Compound  System  Method  Remark  Bond length C-H [Å]  Bond length C-N [Å]  Bond length C-C [Å]  Height above the adsorbate-free surface's top heavy atom [Å]
HfO2(-111) (monoclinic, fluorinated, F coverage 18.3 nm⁻²)  C atom (bonded to H, N and 2 C; one of 2 alike) of intact adsorbed SiH3(NiPr2), surface coverage 0.76 nm⁻²  r2SCAN+rVV10  the surface is metastable, as it has a lower form; a bond of the surface opens  1.09  1.48  1.53  3.1